DFT results

When the W_Nb defect in lithium triniobate (No. 14) is calculated with the study of a defect (r2SCAN, along one configuration coordinate), the FWHM of the defect emission band at 300 K is 0.65 eV and the defect Huang-Rhys factor S is 9.6.

We ran the study of a defect (r2SCAN, along one configuration coordinate) on the Co_Al defect in Al7YN8 (No. 8) and found that its FWHM of the defect emission band at 300 K is 0.52 eV and its defect Huang-Rhys factor S is 7.0.

When the Ti_Nb defect in MoNb2O8 (No. 1) is calculated with the study of a defect (r2SCAN, along one configuration coordinate), the FWHM of the defect emission band at 300 K is 0.68 eV and the defect Huang-Rhys factor S is 16.9.

We ran the study of a defect (r2SCAN, along one configuration coordinate) on the Ru_V defect in tetragonal lanthanum orthovanadate (No. 141) and found that its FWHM of the defect emission band at 300 K is 0.76 eV and its defect Huang-Rhys factor S is 17.8.

We ran the study of a defect (r2SCAN, along one configuration coordinate) on the Fe_Te defect in TeSO4 (No. 9) and found that its FWHM of the defect emission band at 300 K is 0.60 eV and its defect Huang-Rhys factor S is 12.6.

When the Sn_P defect in tetragonal cadmium diphosphide is calculated with the study of a defect (r2SCAN, along one configuration coordinate), the FWHM of the defect emission band at 300 K is 0.22 eV and the defect Huang-Rhys factor S is 7.4.

When the Al_Si defect in tricalcium disilicate (No. 14) is calculated with the study of a defect (r2SCAN, along one configuration coordinate), the FWHM of the defect emission band at 300 K is 0.72 eV and the defect Huang-Rhys factor S is 22.2.

We ran the study of a defect (r2SCAN, along one configuration coordinate) on the P_O defect in WZn2O4 (No. 15) and found that its FWHM of the defect emission band at 300 K is 0.55 eV and its defect Huang-Rhys factor S is 55.6.

When the Ir_Sn defect in Sn2ZnMgAs4 (No. 82) is calculated with the study of a defect (r2SCAN+rVV10, along one configuration coordinate), the FWHM of the defect emission band at 300 K is 0.21 eV and the defect Huang-Rhys factor S is 8.2.

When a potassium-on-zinc substitution in zinc azide (Zn(N₃)₂) (P2₁/c, No. 14) is calculated with the study of a defect (r2SCAN+rVV10, along one configuration coordinate), the FWHM of the defect emission band at 300 K is 0.65 eV and the defect Huang-Rhys factor S is 32.4.

We ran the study of a defect (r2SCAN, along one configuration coordinate) on the Ir_Ta defect in TaLi5O5 (No. 12) and found that its FWHM of the defect emission band at 300 K is 0.69 eV and its defect Huang-Rhys factor S is 11.4.

When the Fe_Si defect in silicon(IV) selenide (No. 14) is calculated with the study of a defect (r2SCAN+rVV10, along one configuration coordinate), the FWHM of the defect emission band at 300 K is 0.31 eV and the defect Huang-Rhys factor S is 10.5.

We ran the study of a defect (r2SCAN, along one configuration coordinate) on the Ca_Sc defect in scandium(III) oxide (No. 167) and found that its FWHM of the defect emission band at 300 K is 0.70 eV and its defect Huang-Rhys factor S is 18.2.

When the Mg_Sc defect in Bi3ScBa3 (No. 64) is calculated with the study of a defect (r2SCAN+rVV10, along one configuration coordinate), the FWHM of the defect emission band at 300 K is 0.24 eV and the defect Huang-Rhys factor S is 14.8.

When Sn on Sc's site in Sr2Sc2O5 (C2/m) is calculated with the study of a defect (r2SCAN, along one configuration coordinate), the FWHM of the defect emission band at 300 K is 0.69 eV and the defect Huang-Rhys factor S is 22.9.

When the Co_Ge defect in Bi2Ge3O9 (No. 176) is calculated with the study of a defect (r2SCAN, along one configuration coordinate), the FWHM of the defect emission band at 300 K is 0.62 eV and the defect Huang-Rhys factor S is 12.2.